{"formula": "Al2CaLa", "sg": "Fm-3m", "xc": "PBEsol", "compression modulus [GPa]": 47}
{"formula": "InAl3Sb4", "sg": "P3m1", "xc": "r2SCAN", "atomic volume [Å³ per atom]": 30.8}